| Compound | Symmetry | Case | Functional | Remark | Effective mass of electrons [m0] |
|---|---|---|---|---|---|
| InAlPAs | P3m1 | -3% uniaxial strain along [1-100] | HSE06 | - | 0.36 |
| Y2Si2O7 | Fd-3m | +1% uniaxial strain along [110] | r2SCAN | doubtful | 1.37 |
| SrGeS2O8 | R-3m | - | r2SCAN | doubtful | 1.15 |
| V2OH2F2 | C2/c | +3.6% shear strain between [010] and [001] | r²SCAN+rVV10 | doubtful | 4.58 |
| C4H11NO2 | P21/c | at 1.5 GPa | r²SCAN-L | - | 1.15 |
| ordered AlP0.2Sb0.8 | R3m | +1.5% biaxial strain in the (0001) plane | r²SCAN+rVV10 | - | 0.17 |
| CuHS | Aem2 | - | HLE17 | - | 0.38 |
| ScGaO3 | C2/c | - | SCAN | - | 0.49 |
| aluminum nitride | R3m | - | MVS | - | 0.46 |
| potassium thioarsenate | I-42m | - | r2SCAN | doubtful | 0.80 |
| C18H10S4 | P-1 | at 2 GPa | r²SCAN+D3(BJ) | - | 0.99 |
| carbon dioxide | P42/mnm | - | HSE06+D3 | - | 0.71 |
| Sc4SSe3Te2 | R3m | - | r²SCAN+rVV10 | - | 0.70 |
| Mg6Te5Se | C2/m | -3.6% uniaxial strain along [010] | HSE06 | - | 0.23 |
| monoclinic copper germanium sulfide | - | -2% biaxial strain in the (100) plane | r2SCAN | - | 0.15 |
| Cu2MoSe4 | I-42m | - | r2SCAN | - | 1.22 |